Calculated properties

Q: What does r2SCAN meta-GGA give for a Cu-for-Mg substitution (Cu_Mg) in Ag3AuMg in C2/c, No. 15 (sublattice concentration 1/6)?
A: The lattice parameter along the a axis is 4.056 angstrom, the b-axis length is 21.02 angstrom, the lattice parameter c is 4.023 angstrom, the average nearest-neighbor distance at the 12-coordinate dopant site is 2.862 angstrom and the change in cell volume per atom is -1.040 %.